Simulation summary

Crystal & Symmetry & Method & Atomization energy per atom with SOC [eV atom⁻¹] \\
\hline
CuPtF6 & P-1 & r²SCAN & 3.46 \\
IrCuS2 & P2/m, #10 & r²SCAN & 4.38 \\